Computed values

| Compound | Symmetry | Case | Method | Strain normal to the (11-20) plane [%] |
|---|---|---|---|---|
| hexagonal Mo2N3W | #187 | -2% biaxial strain in the (11-20) plane | r2SCAN | 1.573 |
| rhombohedral ordered Ga0.2Al0.8As | #160 | +1% biaxial strain in the (11-20) plane | PBEsol | -0.588 |
| hexagonal close-packed elemental lithium | - | +2.4% biaxial strain in the (11-20) plane | PBEsol | -1.727 |
| HfVPtSe6 | P3m1 | -2% biaxial strain in the (11-20) plane | PBE+D3(BJ) | 1.216 |
| α-trisilicon tetranitride | - | +1.5% biaxial strain in the (11-20) plane | PBEsol | -1.000 |
| Ge3N4 | P31c | -1.5% biaxial strain in the (11-20) plane | PBEsol | 1.175 |
| trigonal NiPt | #156 | -0.8% biaxial strain in the (11-20) plane | PBE | 0.709 |
| trigonal ordered Sc0.5Ga0.5N | #156 | +3% biaxial strain in the (11-20) plane | PBEsol | -2.349 |
| rhombohedral Lu2O6ScY | #146 | +1% biaxial strain in the (11-20) plane | r2SCAN | -0.618 |
| trigonal Ag2AuIn | #156 | +1.2% biaxial strain in the (11-20) plane | PBE | -2.127 |
| trigonal ordered AlP0.5As0.5 | #156 | -3% biaxial strain in the (11-20) plane | PBEsol | 2.446 |
| trigonal La5O9Y | #156 | -0.75% biaxial strain in the (11-20) plane | PBE | 0.783 |